First-principles data

Ga3Ti(1 1 1) surface (Pm-3m, #221), 6.8-Å-thick slab
functional: GGA-PBEsol
E_surf: 0.80 J/m^2

CuFeMn6 (Pm-3, #200), neutral Fe-on-Cu antisite (FeCu), 32 atoms/cell
functional: GGA-PBE
DOS within ~0.4 eV of EF: 1.551 states/eV per atom
spin polarization P close to the Fermi level: -3.98 %
total spin moment per cell: 2.702 Bohr magnetons
maximum atom-resolved spin moment: 1.516 Bohr magnetons

NbS4W (Cm, #8)
functional: rev-vdW-DF2
volume per atom: 18.4 A^3/atom

F2Pb(0 0 1) surface (P4_12_12, #92), 10.0-Å-thick slab
functional: HSE06@PBE
calculated minimum vertical band gap: 5.303 eV
expt.: bulk F2Pb (CaF2 type, Fm-3m): band gap = 5.0 eV (approximate)

ordered InSe0.5S0.5 (P6_3mc, #186)
functional: PBEsol+D3(BJ)
remark: doubtful: it includes the strain energy of another functional's geometry
enthalpy of formation: -0.50 eV atom⁻¹

MgN2Sn (P-6m2, #187), neutral vacant N site (VN) (next to 2 Mg and 3 Sn), 32-atom simulation cell, with respect to the elemental phases
functional: PET-OMAD-S (machine-learned potential)
defect formation energy: 0.77 eV

Al4CuW(1 1 0) surface (Cmme, #67), 6.7-Å-thick slab
functional: PET-MAD-S 1.6 (machine-learned potential)
E_surf: 1.51 J/m^2

O2Zr (P-3m1, #164), N replacing O (NO), 5.56% N doping
functional: HSE06@PBE
calculated largest gap near EF: 2.521 eV
calculated energy separation between the highest filled and lowest empty states: 1.818 eV
total spin moment per cell: 1 Bohr magnetons
maximum atom-resolved spin moment: 0.260 Bohr magnetons
expt.: O2Zr (phase not stated): band gap = 5.8 eV (gate oxide)

Al2GaInO6 (Cm, #8), Hg replacing Al (HgAl) (6-fold site), 1/6 substitution
functional: PET-OMat-S (machine-learned potential)
energy of substitution: 7.84 eV

ordered AlAs0.5Sb0.5 (P-4m2, #115), neutral vacant Sb site (VSb), 32 atoms/cell
functional: LDA
calculated largest gap near EF: 0.462 eV
calculated energy separation between the highest filled and lowest empty states: 0.000 eV

ordered CrBr1.5Cl1.5, 2D form
functional: GGA-PBE
remark: doubtful: it includes the strain energy of another functional's geometry
E_mix (reference: CrBr3 and CrCl3 sheets of the same type): 4.510 meV per atom

Ba2Pt3Sb3Sr (R32, #155)
functional: GGA-PBEsol
enthalpy of formation: -0.92 eV atom⁻¹

WMoAl10 (P312), neutral W-on-Al antisite (site 4 of 5), 36-atom cell
functional: GGA-PBE
average outward relaxation of the first-neighbor shell around the defect: 0.004 Å
largest displacement of a host atom: 0.046 Å

SeTeW (P6_3mc, #186), 2D form, 1L
functional: r²SCAN
remark: doubtful
CBM depth below vacuum: 4.02 eV

ordered Sn0.5Si2.5N4 (Pm, #6)
functional: r²SCAN
volume per atom: 11.3 A^3/atom

ordered Zr0.5Ti0.5O2(0 0 1) surface (P2/c, #13), 5.2-Å-thick slab
functional: GGA-PBE
CBM depth below vacuum: 3.22 eV

ordered Mg0.5Zn0.5O (R-3m, #166), N replacing O (NO), +2.4% equibiaxial strain in (0001) ∥ cubic {111}, replacing 1 in every 14
functional: HSEsol
calculated largest gap near EF: 2.012 eV
calculated energy separation between the highest filled and lowest empty states: 1.598 eV
total spin moment per cell: 1 Bohr magnetons
maximum atom-resolved spin moment: 0.488 Bohr magnetons
expt.: Mg0.5Zn0.5O (alloy): band gap = 4.5 eV (film, metastable solid solution)

AgI6Rb2Sb (P4/mmm, #123)
functional: PET-MAD-S 1.6 (machine-learned potential)
volume per atom: 43.5 A^3/atom

w-BN(11-20) surface (P6_3mc, #186), 7.6-Å-thick slab
functional: GGA-PBEsol
E_surf: 2.56 J/m^2

TiVZn6 (P4/mmm, #123), neutral vanadium-on-Zn antisite (next to 4 Ti and 8 Zn), 32-atom simulation cell, with respect to the elemental phases
functional: MACE-MPA-0 (machine-learned potential)
defect formation energy: 0.81 eV

Ti2HfMoC4 (P2/m), neutral C vacancy (next to 1 Hf, 2 Mo and 3 Ti), 32-atom cell
functional: GGA-PBE
DOS within ~0.4 eV of EF: 0.315 states/eV per atom

WMoSi4 (Imma), (110) surface, 3.9 Å film
functional: GGA-PBEsol
WF: 4.95 eV

hexagonal GePd2(10-10) surface (P-62m, #189), 5.8-Å-thick slab
functional: GGA-PBE
remark: doubtful: it includes the strain energy of another functional's geometry
E_surf: 1.26 J/m^2

SrLa2P2Cl2 (Cc), neutral La vacancy (site 2 of 2), 28-atom cell
functional: HSE06
calculated largest gap near EF: 1.069 eV
calculated energy separation between the highest filled and lowest empty states: 0.389 eV
total spin moment per cell: 1 Bohr magnetons
maximum atom-resolved spin moment: 0.108 Bohr magnetons